Calculated properties

[LAK on r2SCAN geometries] amorphous InGaZnO4, O atom (bonded to 3 Ga; to 1 In and 2 Ga without the defect; 3.19 Å from the defect) at interstitial H (charge -1; as a hydroxyl; nearest metals Zn at 2.4 Å, In at 2.6 Å, In at 2.6 Å, Zn at 2.8 Å and In at 3.2 Å) (remark: such values missed their lab check; a learned potential made the glass; it may ionize in a larger cell; metals trap two of the electrons, and in HSE06 such forms are almost never as stable as charge +1; includes a lasting rearrangement of the glass): ¹⁷O quadrupolar coupling constant C_Q = 5.01 MHz
[harmonic transition-state theory on optB88-vdW//rev-vdW-DF2] SiH2OH* → SiH2* + OH* on the Si-terminated (10-11) surface of hexagonal MoSi2 (remark: the same calculation in rev-vdW-DF2 missed its lab check on barriers; the surface itself rearranges): log10 of the forward rate coefficient in s⁻¹ at 200 °C = 12.2, log10 of the forward rate coefficient in s⁻¹ at 300 °C = 12.4, log10 of the forward rate coefficient in s⁻¹ at 400 °C = 12.6
[ωB97M-V//ωB97X-D3(BJ)] gaseous MoF5(NCO), name: pentafluoro(isocyanato)molybdenum: N 2p character of the orbital vacated on vertical ionization = 54 %, O 2p character of the orbital vacated on vertical ionization = 29 %, F 2p character of the orbital vacated on vertical ionization = 10 %, r.m.s. radius of the orbital that loses an electron on vertical ionisation = 1.7 angstrom
[ωB97M-V//ωB97X-D3(BJ)] gas-phase DEA reaction LaF2 + e⁻ → LaF⁻ + F (remark: not checked against measurements): thermochemical threshold Eth(0 K) = 5.95 eV
[r2SCAN on r2SCAN+rVV10 geometries] a-SiO2 with OH:Si = 1:6 (Si36O75H6 cell), one Xe atom, energetically preferred site in one glass model, centered 3.08 Å from the nearest atom of the unperturbed network, closest approach Xe–O at 3.21 Å (remark: not checked against measurements; the glass is a bond-switching model): solution energy (relative to the free gas, negative if bound) = 0.28 eV
[rev-vdW-DF2//r2SCAN+rVV10] hydroxylated monoclinic ZrO2(-111), with 4.5 bridging OH per nm², reaction Mo(C6H6)2 → Mo(C6H6)* + C6H6, 1.33 nm² cell (remark: r2SCAN+rVV10 missed its lab check on barriers; a lower path may exist; from a constrained structure, not a true saddle): ETS − EIS, with the adsorbed state as initial state (IS) = 2.17 eV
[harmonic transition-state theory on rev-vdW-DF2] decomposition of surface-bound CH3 to surface-bound CH2 and hydrogen adatom on W(110) (remark: this method missed its lab check on barriers): log10 of the forward rate coefficient in s⁻¹ at 200 °C = 8.5, log10 of the forward rate coefficient in s⁻¹ at 300 °C = 9.3, log10 of the forward rate coefficient in s⁻¹ at 400 °C = 10.0, base-10 logarithm of the per-site reverse rate constant in s⁻¹ at 300 °C and unit coverages = 4.5
[rev-vdW-DF2] bare Ag(111) surface, ordered monolayer of the thiol C11H24S (R-SH → RS* + ½ H2, R = undecyl) (remark: not checked against measurements; without the metal adatoms that real thiolates bind; a small difference, which magnifies errors): reaction energy ΔEr per molecule inserted into the monolayer (from 3.97 to 4.63 molecules/nm², negative if downhill) = -1.6 eV, reaction energy ΔEr per molecule inserted into the monolayer (from 4.63 to 5.56 molecules/nm², negative if downhill) = -1.4 eV